(100)-oriented LaCoNiP2 surface (#119), 5.7 Å slab by HSE12 (remark: doubtful) => largest spin moment on one atom 1.523 μB
CsNaPH (#156), Ca incorporated on the Na sublattice (Ca_Na), 1-in-9 replacement by TASK (remark: doubtful: the result may have an error that comes from the set-up or the analysis) => largest spin moment on one atom 0.061 μB
(010)-oriented CsVSSe2 surface (#2), 6.6 Å slab by DFT-PBEsol => largest spin moment on one atom 0.000 μB
Cu2SnSiF12 (#2) by DFT-HSE06 => largest spin moment on one atom 0.876 μB, energy of mixing from CuSiF6 and CuSnF6 in the P-1 structure 10.99 meV/atom
HNiOF (R3m) by PBEsol+SOC => largest spin moment on one atom 1.602 μB, largest orbital moment on one atom, in size 0.146 μB
CuSO3 (#12) by rVV10 => largest spin moment on one atom 0.496 μB
(010)-oriented SrNiF4 surface (#36), 7.2 Å slab by DFT-r2SCAN (remark: not the ground state) => largest spin moment on one atom 1.749 μB
H2MnAsO5 (#15) by DFT-PBEsol (remark: not the ground state) => largest spin moment on one atom 3.305 μB